Simulation summary

According to r2SCAN, dissolved Pd in ScAl [Pm-3m] (rich limits set by the pure elements or spontaneous vacancies, ignoring other compounds) (remark: this method missed its lab check; may not be converged with the cell's size; this route is in doubt) has a Q (V_Sc mechanism, equilibrium, Sc-rich, from the most stable site) of 3.92 eV and an equilibrium activation energy for diffusion by the Sc vacancy mechanism, relative to its most stable site (Al-rich limit) of 1.79 eV.